Computed values

rVV10 run on TiSnSe₄ (Pmn2₁, #31), ultrathin sheet, 2L finished: mean nearest-neighbor separation = 2.626 Å, distance between the outermost atomic planes = 9.394 Å, average layer-to-layer distance = 6.183 Å
PBE run on zinc-blende InSb (F-43m), (110) surface, 4.7 Å film finished: mean nearest-neighbor separation = 2.827 Å, slab thickness between the outermost nuclei = 2.990 Å, minimum nearest-neighbour distance = 2.827 Å
PBEsol run on lacunar spinel GaTa₄Se₈(001) surface, film thickness 10.3 Å finished: mean nearest-neighbor separation = 2.481 Å, slab thickness between the outermost nuclei = 8.154 Å, minimum nearest-neighbour distance = 2.437 Å
PBE run on ordered Zr₀.₅Ti₀.₅Si(100) surface (Pmn2₁, #31), film thickness 3.7 Å finished: mean nearest-neighbor separation = 2.522 Å, slab thickness between the outermost nuclei = 2.111 Å, minimum nearest-neighbour distance = 2.409 Å
PBEsol run on LiGaTe₂(112̄0) surface (R3m, #160), film thickness 6.5 Å finished: mean nearest-neighbor separation = 2.562 Å, slab thickness between the outermost nuclei = 5.216 Å, minimum nearest-neighbour distance = 2.464 Å
PBEsol run on La₂Al₂I(112̄0) surface (P6₃/mmc, #194), film thickness 6.5 Å finished: mean nearest-neighbor separation = 2.954 Å, slab thickness between the outermost nuclei = 4.629 Å, minimum nearest-neighbour distance = 2.557 Å
PBEsol run on rock-salt SrTe(110) surface, film thickness 14.0 Å finished: mean nearest-neighbor separation = 3.239 Å, slab thickness between the outermost nuclei = 11.83 Å, minimum nearest-neighbour distance = 3.184 Å
PBEsol run on ordered Ta₀.₅Nb₀.₅Ru(110) surface (P4/mmm, #123), film thickness 4.3 Å finished: mean nearest-neighbor separation = 2.600 Å, slab thickness between the outermost nuclei = 2.130 Å, minimum nearest-neighbour distance = 2.590 Å
PBE+D3(BJ) run on TaMoS₂Se₂ (Pm, #6), ultrathin sheet, 1-layer-thick film finished: mean nearest-neighbor separation = 2.476 Å, distance between the outermost atomic planes = 3.366 Å, a-axis lattice constant = 3.310 Å, lattice parameter b = 5.726 Å
PBE run on Na₂CdPb(110) surface (F4̄3m, #216), film thickness 5.3 Å finished: mean nearest-neighbor separation = 3.113 Å, slab thickness between the outermost nuclei = 3.357 Å, minimum nearest-neighbour distance = 2.999 Å
PBE run on BiSb(010) surface (P2₁/m, #11), film thickness 11.2 Å finished: mean nearest-neighbor separation = 2.914 Å, slab thickness between the outermost nuclei = 8.961 Å, minimum nearest-neighbour distance = 2.854 Å
PBEsol run on delta-AuSn(101̄0) surface, film thickness 7.5 Å finished: mean nearest-neighbor separation = 2.778 Å, slab thickness between the outermost nuclei = 5.805 Å, minimum nearest-neighbour distance = 2.765 Å
PBEsol run on NiAs₂(111) surface (Fm3̄m, #225), film thickness 13.4 Å finished: mean nearest-neighbor separation = 2.481 Å, slab thickness between the outermost nuclei = 11.53 Å, minimum nearest-neighbour distance = 2.464 Å
r²SCAN run on ordered CoGe₀.₅Si₀.₅(001) surface (P2₁, #4), film thickness 13.5 Å finished: mean nearest-neighbor separation = 2.289 Å, slab thickness between the outermost nuclei = 12.77 Å, minimum nearest-neighbour distance = 2.203 Å
r²SCAN run on NbWCN(112̄0) surface (P3m1, #156), film thickness 8.7 Å finished: mean nearest-neighbor separation = 2.120 Å, slab thickness between the outermost nuclei = 7.282 Å, minimum nearest-neighbour distance = 2.011 Å
r²SCAN run on wurtzite AlN (P63mc), (10-10) surface, 16.3 Å film finished: mean nearest-neighbor separation = 1.852 Å, slab thickness between the outermost nuclei = 14.24 Å, minimum nearest-neighbour distance = 1.760 Å